Simulation summary

HISS predicts that CrAl$_{2}$(0 0 1) (I4$_{1}$/amd, tetragonal) (11.5 Å film) has a work function of 4.49 eV.
r2SCAN gives Bi substituting for Sn (BiSn) in Zr$_{6}$AuSn (Pm$\bar{3}$, cubic) (1 in 4) a density of states within about 0.4 eV of the Fermi level of 0.793 states/eV per atom.
r2SCAN predicts that a neutral Ga-on-Pt antisite (11-fold site) in Pt5GaP (P4/mmm) (28-atom cell) has a largest shift of a host atom of 0.316 Å.
LDA predicts that OsTe2 (Pnnm) has a theoretical band gap of 0.59 eV.
PBEsol predicts that TaMoRuRh5 (Amm2) has a density of states within about 0.4 eV of the Fermi level of 0.651 states/eV per atom.
WC gives VO(1 0 0) (P4/nmm, tetragonal) (9.8 Å film) a work function of 3.14 eV.
rVV10 gives P substituting for Te (PTe) in UAsTe (P4/nmm, tetragonal) (1 in 8) (remark: doubtful: it includes the strain energy of another functional's geometry) a substitution energy of 0.26 eV.
PBEsol predicts that a neutral W vacancy in WMoSn (I4/mmm) (30-atom cell, from the pure elements) has a formation energy of 3.73 eV.
WC predicts that Ir substituting for Zn (IrZn) in cubic ZnO$_{2}$ (1 in 8) has a net spin moment of the cell of 0.999 μB and a largest spin moment on one atom of 0.068 μB.
PBEsol gives a neutral Ni-on-Ga antisite (4-fold site) in La2Ni4InGa3 (P-4m2) (30-atom cell, from the pure elements) a formation energy of 1.22 eV.
r2SCAN gives Au substituting for Pt (AuPt) (next to 10 Pt and 2 Sc) in ScPt$_{7}$ (Fm$\bar{3}$m, cubic) (1 in 28) a density of states within about 0.4 eV of the Fermi level of 0.883 states/eV per atom.
LDA gives S substituting for O (S$_\text{O}$) (next to 1 P) in Y$_{2}$VPO$_{8}$ (I$\bar{4}$m2, tetragonal) (1 in 24) (remark: doubtful: it includes the strain energy of another functional's geometry) a substitution energy of 4.43 eV.